Computed values

regular As-As bond with added H and OH near the interface of Al2O3 on As-terminated In0.5Ga0.5As(001), in the In₀.₅Ga₀.₅As, 1.2 Å away from interface 1 with Al₂O₃, top (001) face, arsenic termination | r²SCAN (remark: one site in one model; shallow levels aren't counted; a lower structure may be missing; includes a wider rearrangement of the stack) | lowest-energy charge state over the entire In₀.₅Ga₀.₅As bandgap 0.00 e